DFT results

compound; system; functional; remark; result
P63mc 4H-SiC with 1.56% substitution of Si by Be (7.6×10²⁰ cm⁻³); periodic array of neutral dopants, site beside 4 C (hexagonal), at the undoped r2SCAN lattice, a competing form, moved to the site beside 4 C (quasi-cubic), site symmetry 3m; r2SCAN meta-GGA; not checked against measurements; "energy relative to the preferred configuration with 3m site symmetry 0.06 eV; average distance from Be to its nearest neighbors 1.909 Å; minimum nearest-neighbor bond length d_min of Be 1.835 Å; longest Be nearest-neighbor bond length 1.934 Å; shift of Be away from its nominal lattice site 0.06 Å"
InGaZnO4 (R3m) with Hf on 4% of the In sites (4.9×10²⁰ cm⁻³); crystal with Ga and Zn in separate layers, periodic array of neutral dopants, at the undoped r2SCAN lattice, a competing form, site symmetry 3m; r2SCAN meta-GGA; not checked against measurements; "energy relative to the preferred configuration with 3m site symmetry 0.00 eV; average distance from Hf to its nearest neighbors 2.103 Å; minimum nearest-neighbor bond length d_min of Hf 2.099 Å; longest Hf nearest-neighbor bond length 2.106 Å; shift of Hf away from its nominal lattice site 0.04 Å"
hexagonal ZnO (P63mc) in which Ta substitutes for 1.39% of the Zn (dopant concentration 5.9×10²⁰ cm⁻³); periodic array of neutral dopants, at the undoped r2SCAN lattice, a competing form, site symmetry m; r2SCAN meta-GGA; not checked against measurements; "energy relative to the preferred configuration with 3m site symmetry 0.19 eV; average distance from Ta to its nearest neighbors 1.875 Å; minimum nearest-neighbor bond length d_min of Ta 1.870 Å; longest Ta nearest-neighbor bond length 1.877 Å; shift of Ta away from its nominal lattice site 0.11 Å"